Ga5Ba, (10-10) film, ~8 Å thick, outermost Ga replaced by Pt
functional: hybrid DFT (HSE06)
computed energy band gap: 0.0 eV

TiPdZn2 [F-43m], (110) surface, 10.8 Å film
functional: hybrid DFT (HSE06)
electron work function: 4.3 eV

trigonal TcCoCl6 [P-31m]
functional: hybrid DFT (HSE06)
computed largest Eg near the Fermi energy: 2.622 eV
computed highest occupied to lowest unoccupied eigenvalue gap: 2.622 eV
highest spin magnetic moment among all atomic sites: 2.625 μ_B

L12 AlPt3
functional: r2SCAN+D3(BJ)
electronic DOS in a window of about ±0.4 eV centered on the Fermi energy: 0.573 states/eV per atom

Rh8Ru, (100) film, ~8 Å slab cut parallel to {110} of the cubic parent structure, with Co occupying the outermost Rh sites
functional: hybrid DFT (HSE06)
remark: doubtful
electronic DOS in a window of about ±0.2 eV centered on the Fermi energy: 0.489 states/eV per atom

tetragonal IrRuLaP2 [P4/nmm], neutral interstitial La, 30-atom supercell
functional: DFT (r2SCAN)
electronic DOS in a window of about ±0.4 eV centered on the Fermi energy: 0.353 states/eV per atom

monoclinic Ga2PtY2(010) surface [C2/m], t_film = 4.3 Å
functional: hybrid DFT (HSE06)
electronic DOS in a window of about ±0.2 eV centered on the Fermi energy: 0.677 states/eV per atom

monoclinic AsTe2 [C2/m], Br substitutional on Te (3-fold site), 1-in-24 replacement
functional: DFT (r2SCAN)
remark: doubtful: the cell's symmetry or starting geometry may have kept it from a lower structure
energy of substitution: -0.9 eV

hexagonal Ti5Mg(11-20) surface [P-6m2], t_film = 8.8 Å
functional: HISS
computed energy band gap: 0.0 eV

monoclinic P2WO8 [C2/m], As substitutional on P (site 2 of 2), 1-in-8 replacement
functional: GW (G0W0@r2SCAN)
computed largest Eg near the Fermi energy: 4.584 eV
computed highest occupied to lowest unoccupied eigenvalue gap: 4.584 eV

tetragonal RhTi2Si2(100) surface [P4/mbm], t_film = 9.1 Å
functional: optB86b-vdW
electron work function: 4.3 eV

trigonal RhKTe2(10-10) surface [P-3m1], t_film = 17.7 Å
functional: DFT-LDA
computed energy band gap: 0.2 eV

CuI, neutral I monovacancy in a sheet, 36-atom supercell
functional: optPBE-vdW
remark: doubtful: the moment doesn't fit the electron count, so bands are partly filled on this k-mesh
computed largest Eg near the Fermi energy: 1.253 eV
computed highest occupied to lowest unoccupied eigenvalue gap: 0.000 eV

AlGd, (110) film, ~8 Å thick, outermost Al replaced by In
functional: PBEsol+SOC
magnetization M: 3.8 μB per atom

Cd4S3Te [Cm]
functional: r2SCAN+rVV10
average volume per atom: 27 A^3/atom

monoclinic Sb3AsTe3 [C2/m], neutral Sb on the As site, supercell size: 42 atoms, reference: pure elements
functional: MACE-MPA-0 (machine-learned potential)
remark: doubtful: it includes the strain energy of another functional's geometry
formation enthalpy: -0.1 eV